crystal & symmetry & system & functional & remark & result \\
\hline
monoclinic SnTiBr₆ & C2/m, #12 & same cell size and shape as SnZrBr₆ & TASK & - & calculated band gap 1.32 eV \\
rhombohedral ScTi₂CrO₆ & R3, #146 & - & PBEsol & doubtful & volume 10.3 Å³ per atom \\